* MgZn$_3$Se$_4$ in P-43m, rhodium-on-magnesium substitution, chemically ordered alloy: r2SCAN Bader charge of the Rh atom in charge state +2 0.42 e, Bader charge of the Rh atom in charge state +1 0.43 e, Bader charge of the Rh atom in charge state 0 0.44 e, Bader charge of the Rh atom in charge state -1 0.23 e
* otherwise clean InSb(110), reaction C2H5* + H* → C2H6(g) (recombinative desorption) at two top atoms that face each other across a trough (In-C2H5 and Sb-H), 1.80 nm² cell: HSE06-D3(BJ)//r2SCAN+rVV10 (remark: r2SCAN+rVV10 missed its lab check on barriers) barrier height 0.86 eV, reverse activation barrier measured from the adsorbed final state 2.18 eV
* Zn2SnO4 in P4122, K on Zn's site, on the 4c site with 4 O neighbours at a mean 1.99 Å: r2SCAN with HSE06 band edges + a polaron self-interaction correction (remark: the host's gap may be too narrow; this method missed its lab check) charge-state transition level (0/-1) referenced to the VBM 1.06 eV, charge-state transition level (0/-1) under the CBM 2.21 eV
* a free-standing (100) film of 6 cation layers cut from polar orthorhombic (Pca21) HfO2, polar axis c, 1×2 cell, bare, doped with 2 Nd for Hf and 1 O vacancy per 51 Å² cell, dopants in the outermost cation layer: r2SCAN+rVV10 (remark: not checked against measurements; the doped film is only metastable; includes a lasting rearrangement of the host) average bond-vector distortion on doping, cation layer 1 counted from the dopant side 0.86 angstrom, average bond-vector distortion on doping, cation layer 2 counted from the dopant side 0.24 angstrom, average bond-vector distortion on doping, cation layer 3 counted from the dopant side 0.08 angstrom, average bond-vector distortion on doping, cation layer 4 counted from the dopant side 0.03 angstrom, average bond-vector distortion on doping, cation layer 5 counted from the dopant side 0.01 angstrom, average bond-vector distortion on doping, cation layer 6 counted from the dopant side 0.01 angstrom
* gas-phase ion-pair formation e⁻ + ScH(iPr)2 → ScH(iPr)⁺ + iPr⁻ + e⁻: ωB97M-V//ωB97X-D3(BJ) (remark: not checked against measurements) minimum energy thermochemically required for the reaction at 0 K 8.56 eV
* amorphous 1:4:1 indium-gallium-zinc oxide, Ga atom (bonded to 4 O at 1.82 to 1.88 Å) (the 2nd highest in coupling of 3 such), defect-free quenched configuration #3: r2SCAN with semicore states (remark: such values missed their lab check; a learned potential made the glass) ⁷¹Ga quadrupole coupling constant (C_Q) 21.3 MHz
* Ta_5 cluster on α-cristobalite SiO$_2$(101) (2.4 OSiMe3/nm², 2.4 OH/nm²), before reaction with the surface: r2SCAN+rVV10 (remark: this method missed its lab check; may include a change of the surface itself; an atom lies within the surface; the two forms lie at unlike depths, so it's no preference of shape; rests on an intact structure that is metastable against reacting with the surface; the flat form isn't level) energy of the non-flat (heaped or upright) geometry referenced to the flat-lying geometry -2.60 eV
* β-Ga$_2$O$_3$ in C2/m, complex of a silicon-on-gallium substitution and a lithium-on-gallium substitution, charge +1, spin 1, on the Ga site with 4 O at a mean 1.84 Å and the Ga site with 4 O at a mean 1.84 Å, about C1 symmetry, nucleus: Si with 4 O at 1.61 to 1.67 Å, part of the defect, 3.52 Å from the atom with the most spin: r2SCAN on HSE06 geometries spin density integrated over the atom's Voronoi cell 0.000 electrons